Calculated properties

* Ca2Ag8BiSb [#115], sheared by +2.25% between the [100] and [001] axes: DFT (LDA) D(E) averaged from about 0.4 eV below to about 0.4 eV above EF 0.340 states/eV per atom